First-principles data

At the PET-MAD-S 1.6 (machine-learned potential) level, FrCsTiCl₆ in F4̄3m, cubic shows a lowest ω_opt(Γ) (< 0 if imaginary) of 53.24 cm^-1.